First-principles data

## α-quartz SiO2 [P3221], Cu on Si's site, charge 0, spin 3/2, about C2 symmetry, nucleus: Cu with 4 O at 1.78 to 1.79 Å, part of the defect and with the most spin
HSE results
remark: transition-metal guests' couplings missed their lab check; much of the isotropic part may be the PAW potential's error; the orbital term is left out, and may be large
⁶³Cu isotropic hyperfine constant: -288 MHz